Computed values

formula & symmetry & system & theory & remark & formation energy E_f [eV] \\
\hline
monoclinic Mo₂Re₂S₇Se & Pm, no. 6 & neutral molybdenum vacancy (next to 5 S and 1 Se), 24-atom cell, from the pure elements & rev-vdW-DF2 & doubtful: it includes the strain energy of another functional's geometry & 4.00 \\
tetragonal LaCu₂Zn₂ & I4/mmm, no. 139 & neutral zinc antisite on the lanthanum site, 25-atom cell, from the pure elements & PET-OMat-S (machine-learned potential) & - & 2.29 \\
Pd2Se3 & R-3c & neutral Pd vacancy, 30-atom cell, Se-rich & PBEsol & - & 0.55 \\
tetragonal IrAl₂O₆ & P4₂/mnm, no. 136 & neutral oxygen vacancy (site 2 of 2), 36-atom cell, from the pure elements & r2SCAN & - & 2.51 \\
hexagonal Sc₃O & P6₃/mcm, no. 193 & neutral scandium vacancy, 24-atom cell, Sc-rich & OFR2 & doubtful: it includes the strain energy of another functional's geometry & 2.30 \\
TiCoAl & Cmcm & neutral Ti vacancy, 36-atom cell, from the pure elements & PBEsol & - & 2.86 \\
SnGeSe2 & P21/c & neutral O interstitial, 32-atom cell, from the pure elements & rVV10 & - & -1.02 \\
orthorhombic TiCo₃Al₂ & Cmmm, no. 65 & neutral aluminum vacancy (site 2 of 3), 36-atom cell, from the pure elements & r2SCAN & doubtful: it includes the strain energy of another functional's geometry & 3.60 \\
tetragonal ScIrAu₂ & P4/mmm, no. 123 & neutral hydrogen at an interstitial site, 32-atom cell, from the pure elements & vdW-DF3-opt2 & doubtful: it includes the strain energy of another functional's geometry & 0.81 \\
trigonal Hf₃Zr₃C₂N₄ & P3m1, no. 156 & neutral zirconium vacancy (site 1 of 3), 36-atom cell, from the pure elements & r2SCAN & - & 5.16 \\
monoclinic HfTi₄C₅ & C2/m, no. 12 & neutral titanium vacancy (site 1 of 2), 30-atom cell, from the pure elements & r2SCAN+SOC & doubtful: it includes the strain energy of another functional's geometry & 9.34 \\
trigonal In₈Se₇S & P3m1, no. 156 & neutral sulfur antisite on the selenium site (site 7 of 7), 48-atom cell, from the pure elements & LDA & doubtful: it includes the strain energy of another functional's geometry & -0.22 \\
tetragonal Cs₂TlCl₅ & I4mm, no. 107 & neutral cesium vacancy, 32-atom cell, from the pure elements & PET-OMat-S+D3(BJ) (machine-learned potential) & - & 5.39 \\
hexagonal Zr₆Al₂P & P6̄2m, no. 189 & neutral native zirconium interstitial, 27-atom cell, from the pure elements & r2SCAN+D3(BJ) & - & 2.40 \\
InGa2Al3Sb6 & Pm & neutral Ga-on-Al antisite (site 3 of 3), 48-atom cell, from the pure elements & r2SCAN & - & 0.11 \\
tetragonal Ca₅Mg & P4/mmm, no. 123 & neutral magnesium vacancy, 24-atom cell, Ca-rich & r2SCAN+D3(BJ)-ATM & - & 0.75 \\
Mg3Rh3Bi & R-3m & neutral Bi vacancy, 28-atom cell, from the pure elements & OFR2 & doubtful: it includes the strain energy of another functional's geometry & 2.57 \\
TaCuAl6 & P4/mmm & neutral Al vacancy (next to 8 Al and 4 Ta), 32-atom cell, from the pure elements & PBEsol & - & 1.11 \\
trigonal MnPbTeO₆ & P312, no. 149 & neutral oxygen vacancy, 27-atom cell, from the pure elements & r2SCAN+rVV10 & not the ground state & 3.00 \\
hexagonal Hf₄GaSnN₂ & P6̄m2, no. 187 & neutral gallium antisite on the hafnium site (site 1 of 2), 32-atom cell, from the pure elements & HSE06 & doubtful: it includes the strain energy of another functional's geometry & 3.42 \\
Pd6AuSn12 & R-3 & neutral Sn vacancy (4-fold site), 38-atom cell, from the pure elements & r2SCAN & doubtful & 1.05 \\
Na4MoN2O2 & P-1 & neutral Mo vacancy, 36-atom cell, from the pure elements & r2SCAN+rVV10 & doubtful: it includes the strain energy of another functional's geometry & 6.54 \\
trigonal Y₃Rh₂AuIn₃ & P31m, no. 157 & neutral rhodium vacancy, 27-atom cell, from the pure elements & SCAN+rVV10 & doubtful: it includes the strain energy of another functional's geometry & 1.69 \\
tetragonal LaPdGa₅ & P4/mmm, no. 123 & neutral palladium vacancy, 28-atom cell, from the pure elements & r2SCAN & - & 2.58 \\